First-principles data

Calculations on FeHg2SeTe2 in C2/m with hybrid DFT (HSE06) yield a total magnetic moment per atom of 0.04 μ_B/atom.